Relaxed structures from a DFT study of an O vacancy holding one H in amorphous In-Sb oxide (In:Sb = 5:1)

They can include metastable forms and reference structures, such as a clean host or a free molecule. Learned potentials proposed many of the starting structures, and made any amorphous part.

A periodic cell (HIn50O99Sb10, net moment 1 μB), relaxed in HSE06:
160
Lattice="12.8033 0 0 0 12.8033 0 0 0 12.8033" pbc="T T T"
O 10.386 0.008 0.004
In 7.04 1.234 0.111
In 12.781 2.916 0.237
O 9.075 9.706 0.323
O 12.212 10.64 0.337
O 4.245 4.561 0.426
Sb 1.321 11.071 0.661
O 3.171 11.837 0.842
O 4.143 7.18 0.877
In 3.607 2.638 1.092
O 5.236 10.087 1.124
O 7.605 12.287 1.06
O 1.645 2.191 1.199
In 11.596 6.033 1.332
In 2.097 7.823 1.252
O 7.906 7.518 1.544
O 12.796 7.897 1.497
O 5.562 2.282 1.552
In 5.919 8.19 1.573
O 8.162 2.349 1.679
O 11.842 1.899 1.79
O 10.1 4.665 1.815
O 6.759 4.826 1.827
O 0.508 5.047 1.845
In 11.174 12.024 1.827
O 2.259 9.827 2.095
O 0.54 12.137 2.183
In 4.551 5.474 2.349
In 10.052 2.678 2.444
In 9.124 9.131 2.374
Sb 4.045 10.906 2.418
O 10.34 7.308 2.616
In 8.637 5.895 2.719
O 10.822 10.213 2.833
O 5.32 12.287 2.816
Sb 6.781 3.073 2.893
O 2.991 4.203 2.917
O 9.756 0.237 3.098
In 0.972 1.722 3.078
O 2.555 6.83 3.109
In 7.486 12.364 3.152
O 5.463 7.027 3.284
O 7.699 10.196 3.449
Sb 1.402 5.229 3.518
In 11.927 8.392 3.461
O 4.759 9.614 3.74
O 3.003 11.76 3.812
O 3.174 1.728 3.913
O 8.188 4.04 3.904
O 6.736 1.487 3.96
O 0.48 3.547 4.027
O 5.45 4.143 4.02
In 1.051 11.423 4.242
O 0.099 6.502 4.329
O 10.572 2.748 4.533
O 7.995 6.936 4.497
In 3.837 7.931 4.48
In 4.649 0.339 4.604
O 0.058 0.585 4.612
O -0.001 9.766 4.744
In 10.565 0.623 4.943
In 3.663 3.412 5.007
O 10.452 8.329 5.228
In 6.622 9.947 5.244
O 6.661 12.032 5.239
O 2.17 5.004 5.375
In 6.421 5.697 5.35
In 11.959 3.938 5.554
In 8.893 3.335 5.845
O 4.761 6.75 5.868
O 2.38 8.283 5.929
O 9.759 5.494 6.055
Sb 9.018 7.392 6.126
O 8.995 1.273 6.177
In 11.253 9.926 6.239
H 3.93 12.467 6.225
In 0.871 6.907 6.319
O 11.001 11.979 6.309
O 1.455 11.665 6.353
O 5.471 1.659 6.548
O 7.032 3.96 6.501
In 0.879 0.863 6.585
O 8.212 9.161 6.598
O 2.626 2.032 6.736
O 5.124 9.765 6.653
In 7.244 0.397 6.836
O 12.279 5.502 6.908
O 0.236 2.857 6.951
O 4.317 4.184 6.979
O 7.522 6.586 7.018
In 1.722 9.851 7.217
O 10.549 3.511 7.349
O 12.758 8.656 7.273
In 2.047 4.008 7.477
In 3.892 6.966 7.698
In 3.864 0.725 7.846
Sb 5.809 3.165 7.82
Sb 10.595 5.378 7.926
O 10.152 7.279 7.904
O 2.039 6.051 7.99
O 8.331 11.931 8.22
O 10.46 10.147 8.25
In 10.416 12.439 8.281
O 12.55 0.558 8.35
Sb 4.655 10.465 8.409
O 7.186 1.792 8.546
O 3.213 8.918 8.457
O 5.527 12.292 8.458
In 8.354 9.69 8.783
In 12.102 2.67 8.88
O 5.484 6.931 8.918
O 4.492 2.38 9.024
In 7.405 6.134 9.018
O 6.578 4.234 9.242
In 11.935 8.91 9.178
O 10.235 1.686 9.3
O 9.178 4.934 9.261
O 6.2 9.796 9.302
O 0.835 10.366 9.3
O 1.221 3.483 9.438
O 11.723 5.021 9.53
O 2.564 0.555 9.604
In 7.125 12.503 9.907
In 8.175 2.926 10.04
O 8.056 7.911 10.011
In 0.63 12.393 9.979
O 3.779 10.716 10.314
O 11.096 12.232 10.343
In 2.965 2.7 10.362
O 0.453 7.682 10.414
In 2.264 9.147 10.434
In 0.89 5.549 10.574
In 5.751 8.134 10.564
O 2.973 4.845 10.702
O 8.219 10.853 10.769
O 10.926 9.227 10.933
O 3.707 7.756 10.976
O 8.468 0.86 11.089
Sb 10.441 1.169 11.215
O 12.308 1.774 11.239
In 10.37 5.057 11.304
In 3.668 12.49 11.491
O 9.822 3.019 11.571
O 5.645 6.117 11.594
O 6.834 2.874 11.692
In 10.106 10.929 11.747
O 5.876 12.471 11.655
O 1.466 12.134 11.846
O 8.437 5.688 11.861
O 3.623 1.72 12.009
Sb 3.751 6.075 12.005
O 12.35 4.69 12.116
In 8.665 7.785 12.158
In 12.287 8.518 12.313
O 6.654 8.71 12.317
O 10.768 6.94 12.388
O 1.584 9.366 12.438
In 6.753 4.679 12.549
O 1.896 6.392 12.487
In 6.939 10.768 12.619

A periodic cell (HIn50O99Sb10, charge -1), relaxed in r2SCAN:
160
Lattice="12.8033 0 0 0 12.8033 0 0 0 12.8033" pbc="T T T"
In 7.013 1.283 0.119
In 12.794 3.043 0.228
O 9.062 9.748 0.28
O 12.075 10.641 0.343
O 4.295 4.598 0.515
Sb 1.18 11.136 0.635
O 3.042 11.978 0.848
O 5.146 10.285 0.91
O 4.224 7.269 1.006
O 1.624 2.212 1.132
O 7.609 12.314 1.071
In 3.6 2.647 1.308
In 11.594 6.028 1.308
In 2.131 7.929 1.387
O 7.844 7.452 1.451
O 12.773 7.885 1.514
O 5.586 2.218 1.637
O 11.811 1.968 1.716
O 8.16 2.37 1.675
O 10.076 4.668 1.761
O 0.486 4.99 1.831
In 5.941 8.447 1.797
In 11.043 12.005 1.818
O 6.774 4.823 1.887
O 1.975 9.975 2.084
O 0.399 12.237 2.151
In 9.095 9.073 2.276
Sb 3.972 10.986 2.296
In 4.588 5.591 2.434
In 10.043 2.696 2.467
O 10.301 7.297 2.578
In 8.606 5.89 2.7
O 3.017 4.266 2.936
O 10.693 10.231 2.92
In 0.839 1.645 2.957
Sb 6.806 3.046 2.955
O 5.285 12.225 2.992
O 9.741 0.324 3.051
O 4.363 9.305 3.131
O 7.329 9.82 3.101
In 7.443 12.411 3.127
O 2.563 6.845 3.188
Sb 1.388 5.249 3.507
O 5.616 6.992 3.513
In 11.875 8.344 3.467
O 3.18 1.783 3.604
O 2.889 11.728 3.768
O 8.238 4.045 3.931
O 0.537 3.484 3.987
O 5.456 4.086 4.047
O 6.926 1.485 4.084
In 0.935 11.331 4.148
O 0.041 6.482 4.304
O 8.09 6.931 4.533
O 12.798 0.543 4.579
O 10.607 2.724 4.568
In 4.22 0.294 4.689
In 4.057 8.031 4.724
O 12.747 9.688 4.75
In 10.481 0.572 4.941
In 3.607 3.408 4.922
O 7.67 11.77 5.124
In 6.927 9.83 5.187
In 6.413 5.754 5.337
O 10.545 8.199 5.271
O 2.072 4.981 5.417
In 12.128 3.765 5.611
H 5.089 12.107 5.85
In 8.919 3.338 5.867
O 4.555 6.375 5.933
O 2.408 8.249 6.013
O 5.203 9.278 6.046
O 9.767 5.391 6.143
Sb 9.084 7.321 6.185
O 2.86 1.263 6.277
In 0.85 6.92 6.283
In 11.178 9.908 6.254
O 1.427 11.522 6.258
O 11.05 11.976 6.31
O 9.091 1.307 6.357
In 0.864 0.69 6.535
O 7.007 3.97 6.505
In 7.241 0.363 6.626
O 5.528 1.601 6.645
O 8.418 9.155 6.616
O 12.377 5.421 6.907
O 0.598 2.77 6.979
O 4.13 3.878 6.964
O 7.513 6.623 7.049
O 12.713 8.627 7.279
In 1.687 9.807 7.274
O 10.792 3.419 7.37
In 2.089 4.176 7.551
In 3.878 7.063 7.741
Sb 5.843 3.137 7.86
Sb 10.691 5.308 7.943
In 3.862 0.795 8.005
O 10.238 7.223 7.95
O 1.995 6.154 8.132
O 8.258 11.968 8.158
In 10.342 12.533 8.236
O 12.532 0.555 8.311
O 10.44 10.202 8.277
Sb 4.485 10.61 8.452
O 7.237 1.827 8.605
O 3.132 8.879 8.559
O 5.454 12.399 8.625
In 8.309 9.78 8.772
In 12.219 2.632 8.927
O 5.472 6.927 8.957
O 4.487 2.45 9.122
In 7.42 6.159 9.077
O 6.098 9.792 9.112
O 9.202 4.869 9.194
In 11.87 8.88 9.17
O 10.24 1.737 9.318
O 6.539 4.283 9.26
O 0.79 10.378 9.305
O 1.287 3.542 9.491
O 11.772 5.049 9.569
O 2.509 0.636 9.689
In 7.125 12.673 9.868
O 8.039 7.989 9.975
In 0.569 12.396 9.977
In 8.185 3.008 10.088
O 11.085 12.273 10.322
O 0.424 7.705 10.45
O 3.731 10.77 10.361
In 3.004 2.797 10.527
In 0.95 5.626 10.547
In 5.712 8.217 10.548
In 2.217 9.155 10.482
O 8.177 10.938 10.711
O 2.998 4.928 10.8
O 10.884 9.217 10.928
O 8.469 0.929 11.128
O 3.702 7.831 11.077
Sb 10.448 1.225 11.228
O 12.332 1.849 11.188
In 10.371 5.106 11.295
In 3.655 12.557 11.542
O 9.849 3.077 11.632
O 5.651 6.185 11.622
O 6.808 2.939 11.709
O 8.367 5.693 11.672
In 10.087 10.958 11.696
O 5.872 12.574 11.656
O 1.365 12.219 11.854
O 3.695 1.773 12.132
O 12.367 4.818 12.115
Sb 3.78 6.162 12.132
In 8.586 7.803 12.126
In 12.249 8.512 12.329
O 6.638 8.781 12.298
O 10.687 6.967 12.4
O 1.507 9.428 12.436
In 6.72 4.738 12.603
O 1.925 6.488 12.617
In 6.906 10.839 12.564
O 10.372 0.04 12.794

A periodic cell (HIn50O99Sb10, charge -1), relaxed in HSE06:
160
Lattice="12.8033 0 0 0 12.8033 0 0 0 12.8033" pbc="T T T"
In 7.02 1.289 0.116
In 12.782 3.01 0.237
O 9.05 9.739 0.255
O 12.082 10.648 0.342
O 4.262 4.629 0.525
Sb 1.174 11.131 0.646
O 3.052 11.94 0.852
O 4.218 7.284 0.991
O 5.19 10.296 0.951
O 7.591 12.322 1.083
O 1.617 2.229 1.176
In 3.588 2.692 1.267
In 11.584 6.03 1.306
O 7.832 7.455 1.436
In 2.12 7.944 1.407
O 12.761 7.888 1.511
O 5.561 2.24 1.624
O 11.801 1.992 1.741
O 8.154 2.368 1.669
O 10.074 4.673 1.766
O 0.473 5.015 1.838
In 5.937 8.448 1.815
In 11.041 12.021 1.814
O 6.775 4.827 1.86
O 1.935 9.981 2.09
O 0.392 12.239 2.143
In 9.082 9.079 2.25
Sb 3.982 10.988 2.307
In 4.545 5.624 2.431
In 10.031 2.712 2.491
O 10.286 7.304 2.564
In 8.6 5.894 2.674
Sb 6.792 3.068 2.918
O 3.003 4.259 2.92
O 10.668 10.236 2.866
In 0.826 1.676 2.995
O 5.272 12.214 3.031
O 9.765 0.348 3.061
O 4.299 9.282 3.095
O 7.322 9.754 3.114
In 7.419 12.473 3.125
O 2.569 6.817 3.16
Sb 1.376 5.255 3.501
O 5.601 6.997 3.506
In 11.849 8.342 3.452
O 3.149 1.786 3.718
O 2.885 11.713 3.768
O 8.245 4.028 3.882
O 0.496 3.52 3.984
O 5.465 4.122 4.012
O 6.899 1.524 4.05
In 0.93 11.313 4.118
O 0.071 6.517 4.3
O 8.11 6.865 4.536
O 12.802 0.537 4.585
O 10.612 2.737 4.594
In 4.185 0.265 4.741
In 4.084 8.062 4.74
O 12.694 9.702 4.704
In 3.632 3.456 4.886
In 10.47 0.588 4.958
O 7.689 11.79 5.09
In 6.961 9.853 5.185
In 6.402 5.767 5.326
O 10.519 8.212 5.269
O 2.08 4.978 5.385
In 12.135 3.749 5.644
In 8.884 3.368 5.819
O 4.565 6.397 5.941
H 5.157 12.114 5.859
O 2.409 8.262 5.989
O 5.231 9.306 5.999
O 9.771 5.344 6.174
Sb 9.09 7.299 6.181
O 1.338 11.45 6.234
O 9.049 1.363 6.309
In 0.873 6.917 6.273
In 11.209 9.901 6.252
O 10.996 11.973 6.316
O 2.88 1.089 6.365
In 0.884 0.635 6.529
O 6.972 3.964 6.478
In 7.264 0.356 6.614
O 8.394 9.12 6.625
O 5.554 1.57 6.695
O 0.648 2.729 6.939
O 4.117 3.825 6.931
O 12.381 5.431 6.894
O 7.521 6.598 7.025
O 12.728 8.629 7.283
In 1.715 9.789 7.275
O 10.882 3.427 7.458
In 2.089 4.17 7.528
In 3.895 7.066 7.75
Sb 5.849 3.13 7.853
O 10.218 7.207 7.905
Sb 10.716 5.315 7.961
In 3.893 0.792 8.077
O 2.034 6.145 8.065
O 8.259 11.965 8.15
O 12.594 0.503 8.319
O 10.448 10.178 8.271
In 10.367 12.458 8.269
Sb 4.484 10.618 8.509
O 7.234 1.842 8.639
O 3.142 8.877 8.564
O 5.443 12.391 8.721
In 8.299 9.768 8.767
In 12.258 2.548 8.895
In 7.438 6.163 9.041
O 5.491 6.925 8.951
O 4.472 2.5 9.118
O 6.089 9.775 9.126
O 6.55 4.294 9.224
O 9.212 4.871 9.185
In 11.914 8.902 9.181
O 10.283 1.642 9.285
O 0.82 10.372 9.312
O 1.255 3.545 9.463
O 11.76 5.244 9.605
O 2.527 0.642 9.737
In 7.152 12.68 9.874
O 8.051 7.979 9.962
In 0.603 12.369 10
In 8.172 3.027 10.093
O 11.117 12.244 10.338
O 3.723 10.772 10.392
In 2.974 2.808 10.51
O 0.453 7.724 10.465
In 5.715 8.191 10.549
In 2.227 9.146 10.497
In 0.906 5.637 10.612
O 8.193 10.946 10.702
O 2.932 4.927 10.84
O 10.922 9.229 10.926
O 8.48 0.935 11.128
O 3.704 7.814 11.061
Sb 10.452 1.209 11.201
O 12.32 1.839 11.199
In 10.371 5.124 11.285
O 9.861 3.078 11.529
O 5.617 6.164 11.617
In 3.66 12.571 11.565
O 6.827 2.954 11.726
O 8.375 5.704 11.686
In 10.097 10.947 11.699
O 5.881 12.585 11.673
O 1.371 12.224 11.882
O 3.653 1.796 12.123
O 12.354 4.777 12.127
Sb 3.758 6.173 12.14
In 8.575 7.803 12.121
In 12.258 8.521 12.337
O 6.637 8.795 12.271
O 10.698 6.969 12.4
O 1.509 9.442 12.441
In 6.723 4.759 12.591
O 1.919 6.521 12.631
In 6.909 10.844 12.562
O 10.377 0.041 12.776

A periodic cell (HIn50O99Sb10, charge +1), relaxed in r2SCAN:
160
Lattice="12.8033 0 0 0 12.8033 0 0 0 12.8033" pbc="T T T"
O 10.339 0.047 0.024
In 7.02 1.24 0.09
In 12.747 2.969 0.297
O 4.287 4.57 0.386
O 9.032 9.739 0.351
O 12.152 10.663 0.364
Sb 1.266 11.116 0.715
O 4.135 7.209 0.911
O 3.115 11.909 0.937
O 5.163 10.142 1.14
O 7.613 12.297 1.075
O 1.622 2.174 1.195
In 3.582 2.674 1.156
In 11.566 6.026 1.271
In 2.084 7.887 1.269
O 7.874 7.534 1.515
O 12.765 7.88 1.477
O 5.554 2.29 1.551
O 8.161 2.332 1.649
In 5.904 8.255 1.568
O 10.079 4.644 1.746
O 11.801 1.851 1.803
O 6.792 4.847 1.786
O 0.462 4.989 1.78
In 11.101 12.078 1.854
O 2.152 9.917 2.239
O 0.489 12.189 2.224
In 4.619 5.527 2.295
In 9.088 9.151 2.385
In 10.034 2.691 2.495
Sb 4.027 10.983 2.49
O 10.293 7.313 2.555
In 8.633 5.896 2.663
O 2.988 4.32 2.847
O 5.299 12.386 2.81
Sb 6.798 3.076 2.858
O 10.782 10.257 2.887
O 9.668 0.273 3.127
In 0.945 1.637 3.065
O 2.474 6.908 3.121
In 7.453 12.377 3.163
O 5.498 7.075 3.314
In 11.871 8.35 3.429
Sb 1.331 5.269 3.457
O 7.649 10.216 3.467
O 4.726 9.641 3.763
O 3.185 1.873 3.882
O 8.249 4.001 3.86
O 5.477 4.191 3.946
O 3.019 11.854 3.937
O 6.736 1.518 4.001
O 0.517 3.511 3.963
In 1.054 11.25 4.144
O 12.797 6.489 4.273
O 8.047 6.896 4.489
In 3.835 7.915 4.488
O 0.011 0.52 4.601
In 4.689 0.556 4.601
O 10.619 2.726 4.599
O 12.796 9.626 4.729
In 3.625 3.647 4.863
In 10.531 0.596 4.963
O 10.467 8.256 5.236
In 6.56 9.899 5.246
O 2.064 5.092 5.341
In 6.434 5.733 5.298
O 6.448 12.01 5.296
In 12.166 3.729 5.639
In 8.877 3.327 5.828
O 4.594 6.462 5.781
O 2.421 8.282 5.977
O 9.748 5.35 6.134
O 8.955 1.271 6.202
In 0.838 6.935 6.237
Sb 9.025 7.355 6.157
In 11.258 9.9 6.228
H 2.752 12.282 6.206
O 2.968 0.434 6.331
O 1.257 11.412 6.29
O 11.041 11.976 6.331
O 6.917 3.914 6.404
In 0.772 0.614 6.57
O 5.347 1.553 6.565
O 8.226 9.152 6.578
O 5.123 9.391 6.651
In 7.2 0.356 6.868
O 0.786 2.693 6.88
O 4.064 3.928 6.923
O 12.409 5.394 6.924
O 7.49 6.567 7.012
O 12.704 8.585 7.297
In 1.658 9.755 7.348
O 10.883 3.39 7.412
In 2.033 4.273 7.578
In 3.938 7.176 7.604
Sb 5.745 3.128 7.777
Sb 10.675 5.311 7.927
O 10.177 7.222 7.896
O 2.055 6.26 8.011
In 3.899 0.614 8.186
O 10.448 10.126 8.241
O 8.339 11.905 8.22
Sb 4.571 10.495 8.278
In 10.397 12.412 8.305
O 12.521 0.526 8.36
O 5.659 12.339 8.437
O 7.161 1.842 8.473
O 3.18 8.933 8.563
In 8.313 9.694 8.747
O 5.463 6.938 8.9
O 4.402 2.425 9.045
In 12.191 2.574 8.952
In 7.389 6.114 9.047
O 9.161 4.804 9.14
O 6.473 4.246 9.191
In 11.854 8.843 9.201
O 10.211 1.668 9.305
O 6.126 9.868 9.251
O 0.76 10.368 9.346
O 1.166 3.588 9.466
O 11.703 5.235 9.599
O 2.42 0.669 9.698
In 7.117 12.441 9.944
In 8.147 2.928 9.994
O 8.022 7.938 9.971
In 0.55 12.377 10.069
O 3.708 10.815 10.367
O 11.097 12.229 10.378
In 2.902 2.76 10.457
O 0.43 7.757 10.499
In 5.712 8.202 10.514
In 2.252 9.232 10.512
In 0.853 5.635 10.644
O 2.953 4.897 10.681
O 8.193 10.818 10.783
O 10.826 9.218 10.949
O 3.688 7.825 11.034
O 8.432 0.857 11.081
Sb 10.406 1.196 11.23
O 12.302 1.808 11.215
In 10.32 5.077 11.284
O 6.789 2.87 11.636
O 9.782 3.039 11.582
O 5.64 6.176 11.57
In 3.643 12.502 11.614
O 8.355 5.71 11.686
O 5.855 12.493 11.697
In 10.069 10.952 11.777
O 1.415 12.198 11.925
Sb 3.748 6.118 11.999
O 3.646 1.752 12.059
O 12.294 4.722 12.135
In 8.629 7.824 12.118
In 12.222 8.555 12.335
O 6.607 8.743 12.304
O 10.686 6.959 12.376
In 6.708 4.681 12.491
O 1.888 6.4 12.527
O 1.589 9.412 12.53
In 6.905 10.786 12.65

A periodic cell (HIn50O99Sb10, charge +1), relaxed in HSE06:
160
Lattice="12.8033 0 0 0 12.8033 0 0 0 12.8033" pbc="T T T"
O 10.347 0.039 0.003
In 7.032 1.238 0.087
In 12.736 2.942 0.29
O 9.021 9.727 0.338
O 4.249 4.585 0.394
O 12.166 10.659 0.363
Sb 1.269 11.109 0.718
O 4.117 7.207 0.889
O 3.119 11.884 0.937
In 3.573 2.689 1.098
O 7.592 12.299 1.086
O 1.617 2.207 1.227
O 5.186 10.137 1.183
In 11.552 6.038 1.29
In 2.069 7.886 1.27
O 5.532 2.299 1.535
O 7.86 7.542 1.52
O 12.758 7.895 1.482
In 5.886 8.231 1.532
O 8.152 2.331 1.649
O 11.793 1.89 1.815
O 10.074 4.652 1.767
O 6.78 4.841 1.771
O 0.456 5.039 1.801
In 11.099 12.065 1.846
O 2.165 9.911 2.221
O 0.478 12.174 2.214
In 4.586 5.531 2.293
In 9.066 9.156 2.375
In 10.021 2.703 2.511
Sb 4.015 10.973 2.503
In 8.621 5.899 2.65
O 10.28 7.322 2.56
Sb 6.778 3.08 2.833
O 10.759 10.244 2.841
O 5.283 12.367 2.844
O 2.969 4.324 2.861
O 9.69 0.268 3.131
In 0.935 1.69 3.095
O 2.487 6.907 3.109
In 7.436 12.381 3.168
O 5.471 7.083 3.281
In 11.854 8.368 3.424
Sb 1.326 5.292 3.468
O 7.666 10.233 3.493
O 8.238 3.978 3.827
O 4.697 9.66 3.798
O 5.47 4.2 3.925
O 2.994 11.857 3.915
O 6.701 1.527 3.964
O 3.151 1.874 3.972
O 0.48 3.556 3.973
In 1.038 11.279 4.151
O 0.026 6.542 4.278
O 8.056 6.846 4.494
In 3.823 7.923 4.476
O 0.026 0.536 4.614
In 4.681 0.562 4.609
O 10.616 2.723 4.619
O 12.747 9.677 4.709
In 3.624 3.664 4.858
In 10.517 0.598 4.975
O 10.452 8.249 5.242
O 2.069 5.103 5.33
In 6.417 5.737 5.292
In 6.567 9.93 5.255
O 6.468 12.033 5.308
In 12.155 3.723 5.667
In 8.836 3.332 5.79
O 4.607 6.507 5.778
O 2.413 8.291 5.967
O 8.921 1.294 6.162
O 9.737 5.298 6.164
In 0.843 6.937 6.246
Sb 9.026 7.332 6.154
In 11.247 9.886 6.235
O 1.267 11.409 6.291
O 10.995 11.96 6.328
H 2.776 12.236 6.255
O 3.01 0.381 6.372
O 6.89 3.923 6.38
In 0.832 0.621 6.563
O 5.358 1.553 6.578
O 8.223 9.119 6.585
O 5.157 9.42 6.662
O 0.818 2.691 6.848
In 7.212 0.358 6.895
O 4.067 3.93 6.913
O 12.39 5.412 6.91
O 7.489 6.551 6.99
O 12.711 8.596 7.301
In 1.669 9.753 7.339
O 10.948 3.396 7.482
In 2.036 4.271 7.564
In 3.942 7.182 7.604
Sb 5.745 3.133 7.761
Sb 10.68 5.306 7.943
O 10.152 7.196 7.861
O 2.077 6.251 7.974
In 3.944 0.601 8.212
O 10.458 10.101 8.248
O 8.359 11.893 8.231
O 12.575 0.496 8.348
Sb 4.588 10.494 8.271
In 10.421 12.367 8.318
O 7.18 1.886 8.448
O 5.704 12.354 8.464
O 3.193 8.944 8.552
In 8.312 9.676 8.738
O 5.47 6.946 8.889
O 4.403 2.438 9.028
In 12.218 2.514 8.952
In 7.39 6.117 9.009
O 9.164 4.811 9.149
O 6.473 4.257 9.164
In 11.9 8.87 9.218
O 10.248 1.595 9.28
O 6.124 9.86 9.259
O 0.789 10.361 9.345
O 1.159 3.577 9.44
O 11.689 5.345 9.617
O 2.437 0.664 9.686
In 8.133 2.937 9.99
O 8.02 7.923 9.967
In 7.139 12.407 9.963
In 0.588 12.354 10.065
In 2.894 2.753 10.422
O 3.708 10.812 10.407
O 11.124 12.208 10.382
O 0.45 7.769 10.51
In 5.714 8.187 10.509
In 2.278 9.234 10.522
O 2.907 4.883 10.712
In 0.826 5.643 10.68
O 8.205 10.803 10.794
O 3.692 7.802 11.013
O 10.86 9.222 10.953
O 8.437 0.856 11.068
Sb 10.408 1.175 11.202
O 12.286 1.801 11.22
In 10.324 5.083 11.283
O 9.791 3.03 11.498
O 5.615 6.154 11.571
In 3.647 12.489 11.633
O 6.813 2.88 11.652
O 8.376 5.717 11.735
O 5.868 12.488 11.708
In 10.08 10.938 11.776
O 1.415 12.194 11.935
O 3.606 1.746 12.033
Sb 3.729 6.116 11.997
O 12.289 4.692 12.137
In 8.627 7.821 12.12
In 12.233 8.555 12.341
O 6.599 8.744 12.293
O 10.701 6.958 12.385
In 6.717 4.694 12.485
O 1.881 6.418 12.525
O 1.59 9.415 12.53
In 6.904 10.782 12.662

A periodic cell (HIn50O99Sb10, charge +1), relaxed in r2SCAN:
160
Lattice="12.8033 0 0 0 12.8033 0 0 0 12.8033" pbc="T T T"
In 7.018 1.267 0.067
In 12.765 3.007 0.224
O 9.052 9.751 0.318
O 12.115 10.656 0.347
O 4.334 4.603 0.419
Sb 1.218 11.156 0.681
O 4.211 7.286 0.993
O 3.064 12.009 0.958
O 5.134 10.304 1.084
O 7.541 12.323 1.114
O 1.623 2.233 1.151
In 3.585 2.714 1.183
In 11.579 6.041 1.262
In 2.122 7.949 1.316
O 7.831 7.472 1.473
O 12.777 7.903 1.49
O 5.544 2.24 1.589
O 8.152 2.331 1.63
O 11.803 1.946 1.746
O 10.072 4.659 1.686
O 6.798 4.826 1.8
O 0.472 5.024 1.787
In 11.033 12.028 1.809
In 5.945 8.482 1.869
O 0.396 12.268 2.148
O 1.998 10.012 2.21
In 4.702 5.594 2.304
In 9.107 9.077 2.305
In 10.026 2.715 2.461
Sb 3.966 11.039 2.466
In 8.631 5.883 2.649
O 10.307 7.297 2.555
O 3.018 4.433 2.844
Sb 6.801 3.058 2.873
O 10.721 10.245 2.92
In 0.859 1.696 2.994
O 9.705 0.293 3.09
O 2.438 6.997 3.192
O 7.359 9.808 3.184
O 5.296 12.267 3.189
In 7.466 12.458 3.176
In 11.88 8.352 3.445
Sb 1.341 5.328 3.454
O 5.554 7.033 3.495
O 4.498 9.465 3.455
O 3.105 1.966 3.744
O 8.288 3.986 3.831
O 2.905 11.877 3.906
O 6.793 1.534 4.041
O 0.55 3.553 3.973
O 5.489 4.184 3.956
In 0.944 11.272 4.018
O 12.768 6.49 4.289
O 8.093 6.863 4.506
O 0.033 0.507 4.577
O 10.638 2.709 4.557
In 3.857 7.904 4.616
In 4.373 0.613 4.68
In 3.609 3.697 4.818
O 12.757 9.685 4.76
In 10.536 0.569 4.948
O 10.53 8.173 5.246
In 6.872 9.82 5.223
O 7.396 11.816 5.188
In 6.417 5.76 5.313
O 2.07 5.136 5.364
In 12.128 3.772 5.599
In 8.891 3.309 5.797
O 4.587 6.449 5.931
O 2.394 8.245 6.041
O 9.788 5.308 6.128
In 0.809 6.923 6.246
Sb 9.085 7.267 6.164
In 11.164 9.869 6.239
O 1.481 11.389 6.244
H 2.384 11.794 6.175
O 2.933 0.615 6.343
O 9.087 1.297 6.291
O 11.113 11.952 6.312
O 6.927 3.885 6.366
O 5.188 9.59 6.387
In 0.849 0.692 6.51
O 5.443 1.442 6.481
O 8.379 9.099 6.594
In 7.298 0.325 6.785
O 0.718 2.742 6.866
O 4.065 3.828 6.887
O 12.409 5.391 6.927
O 7.525 6.54 7.029
O 12.693 8.591 7.29
O 10.893 3.377 7.407
In 1.67 9.69 7.396
In 2.037 4.224 7.542
Sb 5.78 3.062 7.731
In 3.883 7.014 7.779
Sb 10.695 5.27 7.949
O 10.209 7.177 7.91
O 1.991 6.188 8.122
Sb 4.643 10.467 8.147
In 3.881 0.57 8.151
O 8.381 11.906 8.217
O 12.584 0.522 8.296
O 10.473 10.135 8.263
O 5.68 12.295 8.34
In 10.427 12.454 8.265
O 7.19 1.794 8.457
O 3.259 8.902 8.552
In 8.363 9.706 8.779
In 12.234 2.578 8.929
O 5.51 6.958 8.937
O 4.464 2.362 9.019
O 6.485 4.222 9.129
O 9.175 4.789 9.149
In 7.41 6.106 9.082
O 6.165 9.804 9.125
In 11.884 8.837 9.203
O 10.253 1.67 9.283
O 0.813 10.375 9.314
O 1.242 3.556 9.457
O 11.741 5.172 9.597
O 2.466 0.664 9.722
In 7.126 12.493 9.884
In 8.149 2.939 9.986
O 8.042 7.95 9.989
In 0.577 12.4 10.03
O 11.129 12.239 10.347
O 3.762 10.841 10.363
In 2.992 2.787 10.452
O 0.468 7.76 10.489
In 5.737 8.25 10.542
In 2.319 9.285 10.527
In 0.925 5.653 10.59
O 2.996 4.926 10.737
O 8.182 10.853 10.76
O 10.875 9.223 10.934
O 3.714 7.844 11.039
O 8.442 0.891 11.052
Sb 10.425 1.205 11.205
O 12.323 1.816 11.18
In 10.346 5.088 11.29
O 6.791 2.905 11.626
O 9.815 3.047 11.575
O 8.355 5.697 11.632
O 5.661 6.202 11.578
In 3.657 12.533 11.596
O 5.883 12.542 11.649
In 10.08 10.946 11.723
O 1.408 12.215 11.895
O 3.69 1.781 12.074
O 12.344 4.783 12.11
Sb 3.787 6.173 12.065
In 8.57 7.806 12.145
In 12.249 8.539 12.328
O 6.596 8.793 12.339
O 10.674 6.973 12.376
In 6.719 4.708 12.506
O 1.59 9.445 12.515
O 1.934 6.459 12.579
In 6.893 10.822 12.628
O 10.318 0.044 12.792
